{"compound": "interstitial C defect in the near-interface region of a SiO2/4H-SiC(11-20) stack", "system": "0.7 Å into the 4H-SiC from interface 2, bonded to 1 C + 3 Si at charge +2, bonded to 1 C + 3 Si at charge -2, Fermi level at the VBM of 4H-SiC, against graphite", "method": "HISS", "remark": "one site in one model; includes a wider rearrangement of the stack; the defect moves or rebonds away from this site; not converged with the cell's size; not checked against measurements", "formation energy (q = -1) [eV]": 4.81, "formation energy (q = -2) [eV]": 7.33}
{"compound": "Me-amd adsorbed on Ru(10-15) precovered with 23.6 B per nm²", "system": "1.69 nm² cell, Me-amd: N,N'-dimethylacetamidinate", "method": "rev-vdW-DF2", "remark": "this method missed its lab check on clean surfaces; the search may have missed a lower arrangement of the layer", "reaction energy to form it from the gases CH4, NH3 and H2 [eV]": 1.15}
{"compound": "CH3CHI adsorbed on Ir(111) precovered with 2.9 PF3 per nm²", "system": "1.03 nm² cell", "method": "RPBE//rev-vdW-DF2", "remark": "the same calculation in rev-vdW-DF2 missed its lab check on clean surfaces; an adsorbed state may be short-lived", "reaction energy to form it from the gases CH4, HI and H2 [eV]": 2.38}